Calculated properties

formula & system & functional & remark & result \\
\hline
near-interfacial H_i defect in an a-Al2O3/a-InGaZnO4 stack & depth of 1.7 Å in amorphous InGaZnO4 from interface 1, 1 O neighbor(s) in charge state +1, 1 Ga and 1 In neighbor(s) in charge state -1 & hybrid DFT (HSE06) & one site in one model; its depth differs with its charge & M_tot (spin) for charge state -1 0.00 Bohr magnetons; shortest bond length of the H atom, to In, charge state -1 1.711 Å; IAO partial charge on H (charge state -1) -0.18 e \\
substrate-free ZrO2 film 6 cation layers thick, cut parallel to the (100) plane of the antipolar Pbca crystal & top and bottom surfaces each with 1 H2O added per 27 Å², Miller indices of the 10.1 × 5.3 × 5.1 Å cell & r2SCAN+rVV10 & not checked against measurements & average M–OH bond length for surface OH coordinated to 2 cations 2.11 Å; Bader group charge averaged over surface OH species with 2-fold cation coordination -0.67 e \\
clean NiAl(110) surface & Si atom (bonded to 4 O, and to Ni of the surface) of intact adsorbed Si(OEt)4, coverage = 1.08/nm2 & r2SCAN ΔSCF on r2SCAN+rVV10 geometries & its lab check passed, but had no case like this; partly dissociated, with a bond stretched by over 18% & Si 2p3/2 core-level binding energy (CLBE, Fermi-level reference, aligned to one measured peak) 101.70 eV \\
clean Si(111)-2×2 with adatoms & reaction NH3(g) → NH2* + H* (dissociative adsorption; NH2 goes to the Si adatom and H to the Si rest atom) at an adatom and the nearest rest atom (bare Si and bare Si), 1.54 nm² cell & r2SCAN+rVV10 & not checked against measurements & E_rxn of the product vs. separated reactants -2.12 eV \\
the gas-phase abstraction MoHCp(CO)3 + OH → MoCp(CO)3 + H2O & - & collision theory for hard spheres 5 Å across & not checked against measurements; no saddle was found, and the real rate may be far lower & common logarithm of an upper bound on the second-order rate coefficient in cm³ molecule⁻¹ s⁻¹ at 100 °C in the infinite-pressure limit -9.3; common logarithm of an upper bound on the second-order rate coefficient in cm³ molecule⁻¹ s⁻¹ at 200 °C in the infinite-pressure limit -9.2; common logarithm of an upper bound on the second-order rate coefficient in cm³ molecule⁻¹ s⁻¹ at 300 °C in the infinite-pressure limit -9.2; common logarithm of an upper bound on the second-order rate coefficient in cm³ molecule⁻¹ s⁻¹ at 400 °C in the infinite-pressure limit -9.1 \\
substrate-free Hf0.5Zr0.5O2 film 4 cation layers thick, cut parallel to the (010) plane of the antipolar Pbca crystal & 10.0 x 5.2 x 5.1 Å reference cell for hkl, interleaved Hf and Zr planes, uncovered surfaces & HSE06 on r2SCAN+rVV10 geometries & not checked against measurements; the k-mesh can miss a band edge & depth of the bulk conduction band minimum below the mean vacuum level of the two faces 4.21 eV \\
reaction Rh(C2H4)2(Cp)* → Rh(cyclo[CCHCHCHCH])(C2H4)2* + H* on Rh(111) & - & harmonic transition-state theory on rev-vdW-DF2 & this method missed its lab check on barriers & base-10 logarithm of the forward reaction rate constant in s⁻¹ at 200 °C 7.9; base-10 logarithm of the forward reaction rate constant in s⁻¹ at 300 °C 8.8; base-10 logarithm of the forward reaction rate constant in s⁻¹ at 400 °C 9.4; log10 of the reverse reaction rate per site in s⁻¹ at unit coverages and 300 °C -7.1; base-10 logarithm of the reactive sticking coefficient at 300 °C 0.0 \\
Ag-for-B substitution in a suspended h-BN monolayer & - & r2SCAN+rVV10 & the conduction band edge is a weakly bound state; such values missed their lab check & (0/-1) CTL below the CBM 2.40 eV; (-1/-2) CTL below the CBM -0.13 eV \\